DFT results

We ran r2SCAN on tetragonal Cu2 Gd1 O2 Sc1 Se2 in P4mm and found that its electrons per atom (filled shells, Sc 3d) is 1.2, its band centre from the valence band top (filled shells, Sc 3d) is -4.62 eV, its electrons per atom (filled shells, O 2p) is 4.9, its band centre from the valence band top (filled shells, O 2p) is -4.52 eV, its electrons per atom (filled shells, Se 4p) is 4.9 and its band centre from the valence band top (filled shells, Se 4p) is -3.67 eV.
We ran r2SCAN on 99Ru Mössbauer spectroscopy of orthorhombic Ca1 O4 Ru1 in Pbcn and found that its isomer shift against Ru metal (Ru) is 0.36 mm/s, its quadrupole coupling (Ru) is 0.64 mm/s, its field gradient Vzz (Ru) is 8.24 ×10²¹ V/m² and its field gradient's asymmetry (Ru) is 0.48.
We ran r2SCAN+rVV10 shifted to the HSE06 gap on monoclinic Cs3 Pr2 Se6 Y1 in C2/m and found that its refractive index at long wavelengths is 2.28, its electronic permittivity is 5.19, its refractive index at 589 nm is 2.43, its birefringence at long wavelengths is 0.086, its birefringence at 589 nm is 0.122 and its Abbe number is 9.8.
When tetragonal Al1 Fe5 Ga2 in I4/mmm is calculated with r2SCAN, the interband ε2 (3 eV) is 12 and the interband ε2 (5 eV) is 8.0.
We ran r2SCAN on orthorhombic La1 S4 Y3 in Cmmm and found that its plasma frequency is 5.84 eV, its rms Fermi velocity is 7.66 ×10⁵ m/s, its resistivity times mean free path is 11.9 ×10⁻¹⁶ Ω m², its lowest plasma frequency is 5.76 eV, its highest plasma frequency is 5.89 eV and its resistivity times mean free path along best axis is 11.7 ×10⁻¹⁶ Ω m².
We ran r2SCAN on Mg2NiCuGe2 in Ibam (remark: metallic, and in good metals electrons carry most of the heat) and found that its bulk over shear modulus is 2.14, its longitudinal sound speed is 5.07 km/s, its transverse sound speed is 2.72 km/s, its mean sound speed is 3.04 km/s, its Debye temperature is 359 K and its minimum lattice thermal conductivity is 0.92 W/(m K).
We ran r2SCAN on tetragonal ordered Mg₀.₈Cd₀.₂S in I-4m2 and found that its nearest neighbours (Mg–S) is 2.45 Å and its nearest neighbours (Cd–S) is 2.54 Å.
We ran r2SCAN on orthorhombic Al4 Ce1 Ni1 in Cmcm (remark: metallic, and in good metals electrons carry most of the heat) and found that its bulk over shear modulus is 1.27, its longitudinal sound speed is 6.12 km/s, its transverse sound speed is 3.79 km/s, its mean sound speed is 4.18 km/s, its Debye temperature is 478 K and its minimum lattice thermal conductivity is 1.1 W/(m K).
When K2Ag2GeSe4 in Fddd is calculated with r2SCAN+rVV10, the energy above hull is 0.0 meV/atom, the cohesive energy is 3.29 eV/atom and the density is 4.63 g/cm³. Experiment gives K2Ag2GeSe4 (orthorhombic) a density of 4.56 g/cm³ (X-ray density).
We ran r2SCAN+rVV10 on monoclinic Am1 Cr1 O6 in C2 and found that its volume is 13.6 Å³/atom.
We ran r2SCAN+rVV10 on hexagonal Cs1 In1 S4 Y2 in P-6m2 and found that its energy above hull is 49 meV/atom, its cohesive energy is 4.95 eV/atom and its density is 4.27 g/cm³.
When monoclinic MnH₂CPO₆ in C2/m is calculated with r2SCAN+U, the bulk modulus is 59 GPa.
We ran r2SCAN on CaHfRh4Si4 in P4/mmm and found that its states at the Fermi level is 0.21 per eV per atom.
We ran r2SCAN+rVV10 on NH4SmHP3O10 in P-1 (remark: 4f levels left out) and found that its gap slope with pressure is 72.5 meV/GPa, its computed gap slope with log volume is -3.17 eV and its hydrostatic bulk modulus is 43.7 GPa.
We ran r2SCAN+rVV10 on monoclinic C₂₀H₁₀F₈N₂ in P2₁ and found that its volume is 9.8 Å³/atom.
When orthorhombic Ba3 Bi3 Ti1 in Cmce is calculated with r2SCAN+rVV10, the electrons per atom (filled shells, Bi 6p) is 4.6 and the band centre from the Fermi level (filled shells, Bi 6p) is -2.13 eV.
When trigonal Al1 Cu4 Si1 Sr2 in P-3m1 is calculated with r2SCAN, the interband ε2 (0.5 eV) is 51, the interband ε2 (0.75 eV) is 27, the interband ε2 (1 eV) is 16, the interband ε2 (1.25 eV) is 8.8, the interband ε2 (1.5 eV) is 12 and the interband ε2 (2 eV) is 10.
When orthorhombic Cu4 Ge2 Sr1 in Cmmm is calculated with r2SCAN, the volume is 16.6 Å³/atom.
We ran r2SCAN on monoclinic F7 Pu1 Tc1 in P2₁ and found that its formation energy is -3.22 eV/atom.
When MgIn(BO3)2 in R-3 is calculated with r2SCAN, the plasma frequency is 1.66 eV, the rms Fermi velocity is 1.82 ×10⁵ m/s, the resistivity times mean free path is 35.3 ×10⁻¹⁶ Ω m², the lowest plasma frequency is 0.62 eV, the highest plasma frequency is 1.98 eV and the resistivity times mean free path along best axis is 25.4 ×10⁻¹⁶ Ω m².
When triclinic F7 Rh1 Tl3 in P1 is calculated with r2SCAN+rVV10, the Curie Weiss temperature is 0.41 K.
When monoclinic C₆H₄CsNO₃ in P2₁/c is calculated with r2SCAN+rVV10, the elastic constant (C46) is 0.5 GPa.
When BaSc2Bi2O in P4/mmm is calculated with r2SCAN+rVV10, the electrons per atom (filled shells, Bi 6p) is 4.2, the band centre from the Fermi level (filled shells, Bi 6p) is -2.02 eV, the electrons per atom (filled shells, O 2p) is 5.0 and the band centre from the Fermi level (filled shells, O 2p) is -5.02 eV.
When monoclinic Dy2 K3 O6 Y1 in C2/m is calculated with r2SCAN, the mean Bader charge (K) is 0.81 e, the mean Bader charge (Dy) is 2.11 e, the mean Bader charge (Y) is 2.16 e and the mean Bader charge (O) is -1.47 e.
We ran r2SCAN on tetragonal Bi1 Pd1 Ti1 in I4/mmm and found that its resistivity times mean free path along worst axis is 27.8 ×10⁻¹⁶ Ω m² and its spin polarisation of current is -22 %.
We ran r2SCAN+SOC on cubic Cl2 Hg3 Se2 in I2₁3 and found that its valence spin splitting is 4 meV and its conduction spin splitting is 0.00 meV.
We ran r2SCAN+rVV10 on rhombohedral Bi2 Ge3 Te6 in R-3m and found that its gap slope with pressure is -159 meV/GPa, its computed gap slope with log volume is 5.71 eV, its computed least direct gap slope with log volume is 5.71 eV and its hydrostatic bulk modulus is 36.0 GPa.
When orthorhombic Ag2 Ba1 La1 in Pmn2₁ is calculated with r2SCAN, the bulk modulus is 36 GPa.
When CaCdMnF6 in P42nm is calculated with r2SCAN+U, the mean Bader basin volume (Ca) is 11.8 Å³, the mean Bader basin volume (Cd) is 14.6 Å³, the mean Bader basin volume (Mn) is 10.3 Å³ and the mean Bader basin volume (F) is 16.0 Å³.
When monoclinic ordered Sr₀.₅Ca₀.₅CO₃ in C2/c is calculated with r2SCAN, the gap slope with pressure is 15.4 meV/GPa, the computed gap slope with log volume is -1.10 eV, the computed least direct gap slope with log volume is -1.00 eV and the hydrostatic bulk modulus is 71.5 GPa.
When KCrSn2Br8 in P-1 is calculated with r2SCAN+U+rVV10, the electron density of states mass is 3.4 m_e, the effective density of conduction states at 300 K is 1.6e+20 per cm³, the distance to the next conduction band of its spin is 0.06 eV, the distance to the conduction bottom of the other spin is 1.20 eV, the hole mass is 2.7 m_e and the hole density of states mass is 3.6 m_e.
When rhombohedral ordered K₀.₅Na₀.₅SnF₃ in R3 is calculated with r2SCAN, the formation energy is -2.63 eV/atom.